compound & case & functional & remark & result \\
\hline
In-Ga-O in the amorphous phase (In:Ga at. ratio 3:1) & O atom (bonded to 3 In and 1 Ga at 1.86 to 2.50 Å), pristine, quenched model 7 & HSE06 on r²SCAN geometries & such values missed their lab check; a learned potential made the glass; the sign means little, as η is near 1 & quadrupole coupling C_Q of ¹⁷O -3.23 MHz \\
In-Zn-O in the amorphous phase (In:Zn at. ratio 2:1) & O atom (bonded to 4 In; 3.95 Å from the defect) at an O vacancy (charge 0; the missing O was bonded to 2 In and 1 Zn; nearest metals In at 1.5 Å, In at 1.9 Å, Zn at 2.1 Å, Zn at 3.6 Å and In at 3.6 Å) & HSE06 on r²SCAN geometries & such values missed their lab check; a learned potential made the glass; includes a lasting rearrangement of the glass & quadrupole coupling C_Q of ¹⁷O 2.65 MHz \\
amorphous In-Ga oxide (In:Ga = 1:1) & O atom (bonded to 2 In and 1 Ga at 1.85 to 2.22 Å), defect-free, quenched sample 7 & HSE06 on r²SCAN geometries & such values missed their lab check; a learned potential made the glass & quadrupole coupling C_Q of ¹⁷O 4.81 MHz \\
amorphous indium gallium zinc oxide with an atomic ratio of In:Ga:Zn = 10:1:1 & O atom (neighbours In at 2.07 Å (which has 4 O), In at 2.14 Å (5 O), In at 2.17 Å (5 O); 2.42 Å from the defect) at an O vacancy (charge 0; the missing O was bonded to 4 In; nearest metals In at 1.8 Å, In at 2.0 Å, In at 2.4 Å, In at 2.7 Å and In at 3.9 Å) & r²SCAN & such values missed their lab check; a learned potential made the glass & quadrupole coupling C_Q of ¹⁷O 5.97 MHz; field-gradient asymmetry η 0.60 \\
amorphous indium gallium zinc oxide with an atomic ratio of In:Ga:Zn = 5:1:6 & O atom (bonded to 1 In, 1 Ga and 2 Zn; 3.38 Å from the defect) at an O vacancy (charge +2; the missing O was bonded to 4 Zn; nearest metals Zn at 2.0 Å, Zn at 2.1 Å, Zn at 2.1 Å, Zn at 2.3 Å and Ga at 3.3 Å) & LAK on r²SCAN geometries & such values missed their lab check; a learned potential made the glass; the sign means little, as η is near 1 & quadrupole coupling C_Q of ¹⁷O 1.36 MHz \\
amorphous Ga-Zn oxide (Ga:Zn = 1:1) & O atom (bonded to 1 Ga and 2 Zn; 3.27 Å from the defect) at an O vacancy (charge +2; the missing O was bonded to 3 Ga; nearest metals Ga at 1.8 Å, Ga at 1.8 Å, Ga at 2.3 Å, Zn at 3.3 Å and Zn at 3.4 Å) & LAK on r²SCAN geometries & such values missed their lab check; a learned potential made the glass; includes a lasting rearrangement of the glass & quadrupole coupling C_Q of ¹⁷O 4.12 MHz \\
In-Zn-O in the amorphous phase (In:Zn at. ratio 1:2) & O atom (bonded to 2 In and 1 Zn at 1.88 to 2.13 Å), pristine, quenched model 4 & HSE06 on r²SCAN geometries & such values missed their lab check; a learned potential made the glass & quadrupole coupling C_Q of ¹⁷O 2.84 MHz \\
amorphous In-Ga oxide (In:Ga = 2:1) & O atom (bonded to 3 In and 1 Ga; 3.99 Å from the defect) at interstitial H (charge -1; as a hydroxyl; nearest metals In at 2.6 Å, In at 2.8 Å, In at 2.8 Å, In at 2.8 Å and Ga at 2.8 Å) & r²SCAN & such values missed their lab check; a learned potential made the glass; metals trap two of the electrons, and in HSE06 such forms are almost never as stable as charge +1; includes a lasting rearrangement of the glass & quadrupole coupling C_Q of ¹⁷O 3.65 MHz; field-gradient asymmetry η 0.24 \\